Computed values

At the HSE06 hybrid DFT level, Rb4K2OTe2 (#139) (remark: doubtful: it includes the strain energy of another functional's geometry) shows a mixing energy relative to Rb6OTe2 and K6OTe2 in the Fm-3m structure of 3.134 meV per atom.